Ti3AgS6 (space group P-31c), Se substituting for S, 1 in 24; TM; density of states within about 0.4 eV of the Fermi energy: 0.462 states/eV per atom
CaCuBN (space group P4/nmm, tetragonal), neutral point defect $\mathrm{V_{B}}$, 32-atom cell; PBEsol; density of states within about 0.4 eV of the Fermi energy: 0.264 states/eV per atom